Simulation summary

We ran PBEsol on HSE06 geometries on an Y–Si defect pair (Y(Hf)–Si(Hf)) in zircon-type HfSiO₄ (charge -2, spin 1/2, about C1 symmetry, nucleus: O with 1 Si at 1.59 Å and 1 Hf at 2.08 Å, 2.72 Å from the atom with the most spin) and found that its isotropic part of the ¹⁷O hyperfine tensor is -62.3 MHz, its ¹⁷O dipolar hyperfine coupling T (A∥ = a_iso + 2T) is -5.59 MHz, its quadrupolar coupling constant χ of oxygen-17 is -2.39 MHz and its ∫(ρ↑ − ρ↓) dV over the atom's Voronoi cell is 0.057 electrons. When substitutional Ru on the Ti site in rutile TiO₂ (charge +3, spin 1/2, about Cs symmetry, nucleus: O with 3 Ti at 1.84 to 2.01 Å, 4.6 Å from the atom with the most spin, mean of 4 alike) is calculated with HSE, the isotropic part of the ¹⁷O hyperfine tensor is -0.89 MHz, the ¹⁷O dipolar hyperfine coupling T (A∥ = a_iso + 2T) is -0.56 MHz, the quadrupolar coupling constant χ of oxygen-17 is 1.77 MHz, the EFG asymmetry parameter η is 0.80, the ∫(ρ↑ − ρ↓) dV over the atom's Voronoi cell is 0.003 electrons and the l = 1 component of the spin population in the atom's PAW sphere is 0.002 electrons. When an Y–La defect pair (Y(Zr)–La(Zr)) in monoclinic ZrO₂ (charge -1, spin 1/2, about C1 symmetry, nucleus: O with 1 Zr at 2.08 Å, 1 O at 2.14 Å, 1 Y at 2.17 Å and 1 La at 2.31 Å, with the most spin) is calculated with HSE (remark: this charge is never the stable one), the isotropic part of the ¹⁷O hyperfine tensor is -54.5 MHz, the ¹⁷O dipolar hyperfine coupling T (A∥ = a_iso + 2T) is -87.9 MHz, the quadrupolar coupling constant χ of oxygen-17 is -9.56 MHz, the EFG asymmetry parameter η is 0.20, the ∫(ρ↑ − ρ↓) dV over the atom's Voronoi cell is 0.539 electrons and the site-projected net spin of s character (PAW sphere) is 0.010 electrons. When substitutional Fe on the Ga site in monoclinic Ga₂O₃ (charge -1, spin 2, on the Ga site with 6 O at a mean 2.00 Å, about Cs symmetry, nucleus: O with 2 Ga at 1.80 to 1.89 Å and 1 Fe at 2.08 Å, 2.08 Å from the atom with the most spin, mean of 2 alike) is calculated with DD-PBE0 on HSE06 geometries, the isotropic part of the ¹⁷O hyperfine tensor is -11.2 MHz, the ¹⁷O dipolar hyperfine coupling T (A∥ = a_iso + 2T) is -1.73 MHz, the quadrupolar coupling constant χ of oxygen-17 is -4.50 MHz and the ∫(ρ↑ − ρ↓) dV over the atom's Voronoi cell is 0.045 electrons. When a Zr–Zr defect pair (Zr(Hf)–Zr(Hf)) in HfO₂ [No. 29] (charge -1, spin 1/2, about C1 symmetry, nucleus: O with 2 Hf at 2.01 to 2.08 Å and 1 Zr at 2.19 Å, 3.58 Å from the atom with the most spin) is calculated with DD-PBE0 on HSE06 geometries (remark: the electron may be partly the host's own), the isotropic part of the ¹⁷O hyperfine tensor is -16.2 MHz, the ¹⁷O dipolar hyperfine coupling T (A∥ = a_iso + 2T) is -4.39 MHz, the quadrupolar coupling constant χ of oxygen-17 is 1.80 MHz and the ∫(ρ↑ − ρ↓) dV over the atom's Voronoi cell is 0.061 electrons. We ran r2SCAN on HSE06 geometries on a Mg–Mg defect pair (Mg(Si)–Mg(Si)) in alpha-quartz SiO₂ [No. 154] (charge -1, spin 1/2, about C1 symmetry, nucleus: O with 1 O at 1.32 Å and 1 Si at 1.70 Å, 1.32 Å from the atom with the most spin) (remark: in a test radical the isotropic part was over 25% off the all-electron value) and found that its isotropic part of the ¹⁷O hyperfine tensor is -40.7 MHz and its ¹⁷O dipolar hyperfine coupling T (A∥ = a_iso + 2T) is -49.8 MHz. When a La–La defect pair (La(Al)–La(Al)) in α-Al₂O₃ (charge +1, spin 1/2, about C1 symmetry, nucleus: O with 4 Al at 1.84 to 1.99 Å, 2.57 Å from the atom with the most spin) is calculated with HSE, the isotropic part of the ¹⁷O hyperfine tensor is -3.24 MHz, the ¹⁷O dipolar hyperfine coupling T (A∥ = a_iso + 2T) is -4.50 MHz, the quadrupolar coupling constant χ of oxygen-17 is 2.34 MHz, the EFG asymmetry parameter η is 0.59, the ∫(ρ↑ − ρ↓) dV over the atom's Voronoi cell is 0.023 electrons and the site-projected net spin of s character (PAW sphere) is 0.001 electrons. We ran PBEsol on HSE06 geometries on C on O's site next to interstitial H in bixbyite In2O3 [Ia-3] (charge 0, spin 1/2, about C1 symmetry, nucleus: O with 4 In at 2.15 to 2.24 Å, 2.94 Å from the atom with the most spin) (remark: this charge is never the stable one) and found that its isotropic part of the ¹⁷O hyperfine tensor is -31.5 MHz, its ¹⁷O dipolar hyperfine coupling T (A∥ = a_iso + 2T) is -15.7 MHz, its quadrupolar coupling constant χ of oxygen-17 is -1.33 MHz and its ∫(ρ↑ − ρ↓) dV over the atom's Voronoi cell is 0.101 electrons. When a H–F defect pair (Hᵢ–F(O)) in ZrSiO₄ [No. 141] (charge -1, spin 1/2, about C1 symmetry, nucleus: O with 1 Si at 1.61 Å and 2 Zr at 2.19 Å, 2.19 Å from the atom with the most spin, the lower in isotropic coupling's size of 2 such) is calculated with HSE, the isotropic part of the ¹⁷O hyperfine tensor is 1.90 MHz, the ¹⁷O dipolar hyperfine coupling T (A∥ = a_iso + 2T) is -1.88 MHz, the ∫(ρ↑ − ρ↓) dV over the atom's Voronoi cell is 0.037 electrons and the l = 1 component of the spin population in the atom's PAW sphere is 0.002 electrons. We ran HSE on a N–Hf defect pair (N(O)–Hf(Y)) in C-type Y₂O₃ (charge +1, spin 1/2, on the Y site with 6 O at a mean 2.28 Å, about C1 symmetry, nucleus: O with 4 Y at 2.24 to 2.32 Å, 3.04 Å from the atom with the most spin) and found that its isotropic part of the ¹⁷O hyperfine tensor is -2.22 MHz, its ¹⁷O dipolar hyperfine coupling T (A∥ = a_iso + 2T) is -2.15 MHz, its quadrupolar coupling constant χ of oxygen-17 is -0.69 MHz, its EFG asymmetry parameter η is 0.17, its ∫(ρ↑ − ρ↓) dV over the atom's Voronoi cell is 0.011 electrons and its l = 1 component of the spin population in the atom's PAW sphere is 0.010 electrons.